orthorhombic WTiO4 (#44) by PET-OMat-S (machine-learned potential) (remark: without LO-TO splitting) → highest-frequency Γ mode without LO–TO splitting 894 cm-1
trigonal MnFe2Ni9 (0001) surface (#164), 6.1 Å thick film by PBEsol → ⟨dNN⟩ 2.448 Å, film thickness measured between the outermost atomic centers 3.987 Å, shortest interatomic distance 2.448 Å
C49-TiSi2 (001) surface, 5.4 Å thick film by PBEsol → theoretical VBM–CBM gap 0.00 eV; vs experimental value: bulk TiSi2 (C49, Cmcm): band gap = 0 eV (metallic, no gap)
hexagonal ordered Mg0.5Zn0.5Se (10-10) surface (#186), 7.2 Å thick film by PBE → surface energy σ 0.38 J/m2